O diffusion via Sn(Si⁰ site)→Si²⁺→CH2(O site) in Si(001)/SiO2 interface model A (entry 10, d(Si–Si) = 2.37 Å, ∠Si–O–Si = 138°) was studied in PET-MAD (a learned potential), where its final-state energy relative to the initial state of the hop equals 0.924 eV and its activation energy for migration equals 3.32 eV.
Within kinetic Monte Carlo on the mean of r2SCAN and BEEF-vdW, oxygen on Ru(0001), after 1 L of O2 at 350 K is found to have a Θ(O) of 0.12 ML.
the Cu Σ5(210) GB with a vacancy at its large-volume site (2× supercell) was studied in LDA (SIESTA, on a learned potential's structure, single-ζ), where its specific grain boundary resistance equals 0.2957 fΩ m².
O/Ni(1 ML)/Cu(111) (ε = -3%) was studied in PET-MAD (a learned potential), where its adsorption energy E_ads of O at 1/4 monolayer equals -3.71 eV, its adsorption energy E_ads of the O added between 1/4 and 1/2 ML equals -2.58 eV, its adsorption energy E_ads of the O added between 1/2 and 1 ML equals -0.817 eV and its perpendicular O vibrational frequency at 1/4 ML equals 550 1/cm.
Within PET-MAD (a learned potential, grain ang: 18, relaxed ang: 14), the Cu Σ11(332) grain boundary with P at interstitial site 1 is found to have a segregation energy per defect of -0.312 eV, an E_GB of 0.59 J/m^2 and a grain-boundary free volume of 0.585 Å.
Within PET-MAD (a learned potential), Ge moving between two O atoms bonded to the same Si⁴⁺ at the Si(001)/SiO2 interface (model A, around site 18, with Si–O–Si angles of 144° and 154°) is found to have a form. energy w.r.t. the atom in c-Si of 3.19 eV and an activation energy for migration of 1.28 eV.
Within r2SCAN (VASP, relaxed), Se diffusion via Si⁰–Si¹⁺–PH (PH substituted for O) at the SiO2/Si(111) interface (model E, entry 21, d(Si–Si) = 2.38 Å, ∠Si–O–Si = 127°) is found to have a final-state energy relative to the initial state of the hop of 0.442 eV and an activation energy for migration of 2.11 eV.
atomic oxygen on the Pb–Pb–Ca(111) surface was studied in PET-MAD (a learned potential), where its adsorption energy E_ads of O at 1/4 monolayer equals -2.87 eV, its adsorption energy E_ads of the O added between 1/4 and 1/2 ML equals -2.48 eV, its adsorption energy E_ads of the O added between 1/2 and 1 ML equals -2.07 eV and its perpendicular O vibrational frequency at 1/4 ML equals 225 1/cm.
a Σ5(210) grain boundary in Cu with C at interstitial site 2 and substitutional S at the tight site was studied in LDA (SIESTA, on a learned potential's structure, single-ζ), where its specific grain boundary resistance equals 2.400 fΩ m².
Within HSE06 with spin–orbit coupling, the tin atom replacing silicon at film site 10, with 4 titanium and 3 silicon neighbours, in wide sample 10 of an amorphous Ti0.50Si0.50 contact to silicon is found to have an E_seg relative to the bulk of -0.496 eV and a change in electron Schottky barrier height of -0.0197 eV.
Within PET-MAD (a learned potential), the O–Si(IV)–O hop of sodium in the +1 charge state around site 70 in model B of amorphous SiO2 (∠Si–O–Si = 132° and 141°) is found to have a final-state energy relative to the initial state of the hop of -0.0926 eV and an activation energy for migration of 0.0125 eV.
H hopping along Si⁰-Si²⁺-O at a Si(001)/SiO2 interface, model B (entry 20: Si-Si 2.36 Å, Si-O-Si 142°) with charge +1 was studied in r2SCAN (VASP, on a learned potential's structure), where its formation energy (references: atom in bulk crystalline Si, host with the same charge) equals -1.17 eV, its final-state energy relative to the initial state of the hop equals 0.247 eV and its activation energy for migration equals 1.67 eV.
Within PET-MAD (a learned potential), a (10-15) grain boundary in Ru with C in hole 2 and S for its roomy atom and S for its tight atom is found to have a segregation energy per defect of -1.08 eV and a grain-boundary free volume of 1.05 Å.
Within PET-MAD (a learned potential), O/Pd(1 ML)/Os(0001) (ε = +2%) is found to have an adsorption energy E_ads of O at 1/4 monolayer of -1.91 eV, an adsorption energy E_ads of the O added between 1/4 and 1/2 ML of -1.29 eV, an adsorption energy E_ads of the O added between 1/2 and 1 ML of -0.145 eV and a perpendicular O vibrational frequency at 1/4 ML of 435 1/cm.
Within LDA (CP2K, unrelaxed, minimal basis), a Σ13(510) Cu grain boundary with O at interstitial site 1 and O substituted at the tight site is found to have a specific grain boundary resistance of 0.8593 fΩ m².
Within r2SCAN (VASP, relaxed), C_Ge at film site 17 of the a-Ti0.50(Si,Ge)0.50/Si0.5Ge0.5 contact (wide sample 3, neighbors: 5 Ti, 1 Ge, 3 Si) is found to have an E_seg relative to the bulk of -1.69 eV, a change in electron Schottky barrier height of -0.014 eV and a dopant-induced volume change of -12.7 Å^3.
Within DFT-HSE06, Li migration in the +1 charge state along the Si⁰–Si²⁺–O path at the Si(001)/SiO2 interface under +8.0% strain (model A, entry 20, Si–Si distance 2.36 Å, Si–O–Si angle 139°) is found to have a final-state energy relative to the initial state of the hop of -0.738 eV and an activation energy for migration of 0.0727 eV.
Within PET-MAD (a learned potential), a Σ3(111) grain boundary in W with B in hole 1, in a 2-fold cell is found to have a segregation energy per defect of -2.71 eV, an E_GB of 1.12 J/m^2 and a grain-boundary free volume of 0.465 Å.
Within HSE06 (Psi4), the formation of H3C–Al(SH)–SiH3 from Al(SH) and H3C–SiH3 by insertion is found to have an activation barrier for insertion of 138.82 kJ mol⁻¹, an energy change of the reaction of -99.66 kJ mol⁻¹ and a triplet energy of the inserting species relative to its singlet of 209.19 kJ mol⁻¹.
As migration along Ge–O–Si⁴⁺ (Ge replacing Si³⁺) at the Si(111)/SiO2 interface under -5.0% strain (model A, across bridge 25, Si–O–Si angle 142°) was studied in PET-MAD (a learned potential), where its form. energy w.r.t. the atom in c-Si equals 2.62 eV and its final-state energy relative to the initial state of the hop equals 1.27 eV.
Within r2SCAN (VASP, relaxed), Se for Ge in plane 3 (site 5, with 2 Ge and 2 Si as neighbours) at a contact of amorphous Ti0.50(Si,Ge)0.50 on Si0.5Ge0.5, wide sample 7 is found to have an E_seg relative to the bulk of -1.59 eV, a change in electron Schottky barrier height of -0.304 eV and a dopant-induced volume change of -2.18 Å^3.
Within r2SCAN (our DFT code, relaxing), a Σ7(123) grain boundary in Rh with H at interstitial site 1, S at interstitial site 3, substitutional H at the loose site and substitutional P at the tight site is found to have a segregation energy per defect of -0.916 eV, a grain-boundary free volume of 1.41 Å and a specific grain boundary resistance of 0.8334 fΩ m².
the Pt hop across Si-O-Si unit no. 4 (124°), along Si(IV)-O-Si(IV), in SiO2 glass (model A) was studied in PET-MAD (a learned potential), where its final-state energy relative to the initial state of the hop equals 0.582 eV and its activation energy for migration equals 0.582 eV.
Within the mean of r2SCAN and BEEF-vdW, O2 on Nb(110), with oxygen at 1/2 ML is found to have an O2 dissociation activation energy E_a of 0.00 eV, an E_ads(O2, dissociative) of -8.25 eV and a work function Φ before O2 reaches the surface of 5.01 eV.